Calculated properties

Within r²SCAN, monoclinic LaCu₂As₂O₄Te₂ (C2/m) is found to have a mean Bader charge (La) of 2.26 e, a mean Bader charge (Cu) of 0.25 e, a mean Bader charge (As) of 1.51 e, a mean Bader charge (O) of -1.27 e and a mean Bader charge (Te) of -0.34 e.
hexagonal TaRhIr (P6₃/mmc) was studied in r²SCAN, where its states at the Fermi level equals 0.65 per eV per atom.
orthorhombic TbPt₂Si (Pnma) was studied in r²SCAN, where its plasma frequency equals 2.75 eV, its rms Fermi velocity equals 3.66 ×10⁵ m/s, its resistivity times mean free path equals 25.7 ×10⁻¹⁶ Ω m², its lowest plasma frequency equals 2.33 eV, its highest plasma frequency equals 3.04 eV and its resistivity times mean free path along best axis equals 22.0 ×10⁻¹⁶ Ω m².
monoclinic InSbSe (Cm) was studied in HSE06, where its calculated band gap equals 1.5 eV.